DFT results

When a film of platinum(111) [Fm-3m] on rubidium bromide (100) [Fm-3m] is calculated with r²SCAN+rVV10 (remark: this method failed a lab check: work of separation), the work of separation is 0.568 J/m².
We ran DFT-r2SCAN on tetragonal Ir2Mg2Ta(001) surface (I4/mmm, tetragonal) and found that its surface energy is 0.60 J/m2.
We ran r²SCAN+rVV10 with HSE06 band edges on monolayer WS2 on Ag(100) (remark: this method failed a lab check: a barrier's change between two contacts, against spectra) and found that its electron barrier is 0.508 eV and its hole barrier is 1.56 eV.
We ran r²SCAN+rVV10 with HSE06 band edges on a lithium sulfide (111) [Fm-3m]/rubidium hexachlorotellurate (111) [Fm-3m] junction and found that its valence offset (film less substrate) is 1.49 eV and its conduction offset (film less substrate) is 2.74 eV.
When Nb(110) on TiN(001) (rock salt structure) is calculated with r²SCAN+rVV10, the work of separation is 2.83 J/m², the work of adhesion (at most twice the metal's surface energy) is 2.83 J/m², the contact angle is 81.8 degrees and the spacing is 2.17 Å.
We ran r²SCAN+rVV10 on P-3m1 Ba3MgNb2O9(0001) on P-3m1 Ba5Nb4O15(0001) and found that its work of separation is 1.79 J/m², its shortest distance across is 2.20 Å and its interface dipole is 0.131 eV.
When monolayer tellurium dioxide stacked on monolayer bismuth tellurochloride is calculated with HSE06 with r²SCAN's spin-orbit shift, the calculated upper sheet's gap is 3.67 eV.
When a hafnium disulfide (0001) [P-3m1]/silver aluminum sulfide (101) [I-42d] junction, fit 2 is calculated with r²SCAN+rVV10 with HSE06 band edges, the valence offset (film less substrate) is -0.793 eV and the conduction offset (film less substrate) is -2.14 eV.
When an InxGa1−xAs (x = 0.125)/InxAl1−xAs (x = 0.3125) heterostructure on a (001) In0.125Ga0.875As substrate is calculated with HSE06 with spin–orbit coupling, the electron barrier from the first layer into the second is 0.494 eV, the hole barrier from the first layer into the second is 0.291 eV, the calculated first layer's gap is 1.05 eV and the calculated second layer's gap is 1.84 eV.
When a BaCu2O2(100) [I4_1/amd]/SrCu2O2(100) [I4_1/amd] junction is calculated with r²SCAN+rVV10 with HSE06 band edges, the valence offset (film less substrate) is 0.0803 eV and the conduction offset (film less substrate) is -0.429 eV.
When a silicon disulfide (010) [Ibam]/zinc germanium arsenide (100) [I-42d] junction is calculated with r²SCAN+rVV10 with HSE06 band edges, the valence offset (film less substrate) is -1.94 eV and the conduction offset (film less substrate) is 0.918 eV.
We ran r²SCAN+rVV10 on Pm-3m HfIr3(110) on Pm-3m TaIr3(110), fit 2 and found that its work of separation is 7.76 J/m², its shortest distance across is 2.69 Å and its contact potential is 0.698 eV.